IrRh2V (space group Ama2)
functional: DFT-r2SCAN
density of electronic states g(E) within roughly 0.2 eV on either side of the Fermi level: 0.519 states/eV per atom

CoMo4Nb (space group Cmmm)
functional: TM
density of electronic states g(E) within roughly 0.2 eV on either side of the Fermi level: 0.934 states/eV per atom
electron spin polarization in an energy window around E_F: 14.92 %
largest atomic spin magnetic moment: 1.576 μ_B

BaIS6Tl (space group P-6m2)
functional: DFT-r2SCAN
remark: doubtful
density of electronic states g(E) within roughly 0.2 eV on either side of the Fermi level: 0.298 states/eV per atom

CaGeNi (space group P4/nmm)
functional: WC
density of electronic states g(E) within roughly 0.2 eV on either side of the Fermi level: 0.721 states/eV per atom

La4AsPI4 (space group C2/m)
functional: vdW-DF3-opt1
density of electronic states g(E) within roughly 0.2 eV on either side of the Fermi level: 0.348 states/eV per atom

Al2CoCu (space group Fm-3m)
functional: DFT-r2SCAN
density of electronic states g(E) within roughly 0.2 eV on either side of the Fermi level: 0.519 states/eV per atom
average v_F: 5.477 10⁵ m/s
intraband plasma frequency ω_p (isotropic average): 6.289 eV
⟨ρλ⟩ (orientational average): 7.894 10⁻¹⁶ Ω m²

InNSc2 (space group P6_3/mmc), constrained to the Y2InN lattice
functional: DFT-PBEsol
density of electronic states g(E) within roughly 0.2 eV on either side of the Fermi level: 0.696 states/eV per atom

MoPd2 (space group Immm)
functional: DFT-PBEsol
density of electronic states g(E) within roughly 0.2 eV on either side of the Fermi level: 0.677 states/eV per atom
average v_F: 4.614 10⁵ m/s
arithmetic mean of the Voigt and Reuss shear moduli: 114.3 GPa
E_Hill: 298.0 GPa
Poisson's ratio (Hill): 0.303
longitudinal sound speed in the polycrystalline material: 5.866 km/s